{"formula": "gaseous PdCl⁻", "case": "singlet, anion of: palladium monochloride", "xc": "ωB97X-D3(BJ)", "Pd-Cl distance [Å]": 2.336}
{"formula": "gaseous PdCl2(cod)", "case": "cod: 1,5-cyclooctadiene", "xc": "PBE0-D3(BJ)", "Pd-Cl distance (centre to ligand) [Å]": 2.277, "shortest Pd-C distance (centre to ligand) [Å]": 2.180, "longest Pd-C distance (centre to ligand) [Å]": 2.201, "intrinsic atomic orbital charge on the central Pd [e]": 0.79, "Bader charge on the central Pd [e]": 0.63}
{"formula": "gaseous PdCl2", "case": "name: palladium dichloride", "xc": "ωB97X-D3(BJ)", "Pd-Cl distance (center to ligand) [Å]": 2.208, "Cl-Pd-Cl angle [degrees]": 180}
{"formula": "gaseous PdCl2(PMe3)2", "xc": "PBE0-D3(BJ)", "Pd-Cl distance (centre to ligand) [Å]": 2.303, "Pd-P distance (centre to ligand) [Å]": 2.304, "intrinsic atomic orbital charge on the central Pd [e]": 0.40, "Bader charge on the central Pd [e]": 0.33}